transition-state theory on ωB97M-V//r²SCAN+rVV10 predicts that the reaction [C4H9S]* + InMe3 → Me* + [C4H9S]InMe2 (InMe3 = trimethylindium) at a full inhibitor layer of butanethiol (bound by BuSH + OH* → C4H9S* + H2O; 3.3 per nm²) on amorphous HfO2 with 6.7 OH per nm² (1.19 nm² cell, gas at 10 Pa) (remark: not checked against measurements; from a constrained structure, not a true saddle; one patch of a glass that a learned potential made; the products lie above the transition state; with estimated vibrations) has a log10 of the surface reaction rate constant relative to the adsorbed state, k in s⁻¹, T = 250 °C of 5.7.